Computed values

| crystal | symmetry | case | method | calculated gap between filled and empty levels [eV] |
|---|---|---|---|---|
| Sn2Ge11Si3 | Pm | Al substituting for Ge (site 1 of 11), 2.27% Al | DFT-PBEsol | 0.000 |